{"compound": "SrBOF3", "space_group": "P21/c", "method": "r²SCAN", "rms displacement along one axis at 0 K (Sr) [Å]": 0.043, "rms displacement along one axis at 0 K (B) [Å]": 0.052, "rms displacement along one axis at 0 K (O) [Å]": 0.056, "rms displacement along one axis at 0 K (F) [Å]": 0.063}
{"compound": "pyrite-type ZnSe2", "space_group": "Pa-3", "method": "HSE06+SOC", "undoped conductivity over relaxation time (900 K) [×10¹⁸ per Ω m s]": 0.00082}
{"compound": "N₂OSr₃Zn", "space_group": "P4/mmm", "method": "r²SCAN", "strongest infrared line [cm-1]": 280, "strongest infrared line's intensity [km/mol]": 1441, "total infrared intensity [km/mol]": 5120, "highest polar longitudinal frequency [cm-1]": 744}
{"compound": "FLiN₈Si₄Sr₄", "space_group": "P4nc", "method": "r²SCAN", "strongest infrared line [cm-1]": 950, "strongest infrared line's intensity [km/mol]": 6795, "total infrared intensity [km/mol]": 20776, "highest polar longitudinal frequency [cm-1]": 1116}
{"compound": "O₁₄Ru₃Sr₆", "space_group": "P3", "method": "PBEsol+U", "remark": "without LO-TO splitting", "highest zone-center phonon frequency [cm-1]": 795}
{"compound": "zircon-type HoO₄P", "system": "n-type carriers", "method": "HSE06", "Seebeck coefficient at 900 K (doping 1e+18 per cm³) [μV/K]": -802, "Seebeck coefficient at 900 K (doping 1e+19 per cm³) [μV/K]": -603, "Seebeck coefficient at 900 K (doping 1e+20 per cm³) [μV/K]": -406, "Seebeck coefficient at 900 K (doping 1e+21 per cm³) [μV/K]": -214}
{"compound": "BaO₃SrZn", "space_group": "Cmcm", "method": "r²SCAN", "electron Frohlich coupling": 2.19, "electron polaron binding [meV]": 111, "electron polaron mass [m_e]": 0.63, "hole Frohlich coupling": 5.43, "hole polaron binding [meV]": 292, "mean longitudinal polar phonon [meV]": 49}
{"compound": "N₃VZn₂", "space_group": "Cmc2₁", "method": "r²SCAN", "electron Frohlich coupling": 0.775, "electron polaron binding [meV]": 61, "electron polaron mass [m_e]": 0.96, "hole Frohlich coupling": 0.957, "hole polaron binding [meV]": 75, "hole polaron mass [m_e]": 1.4}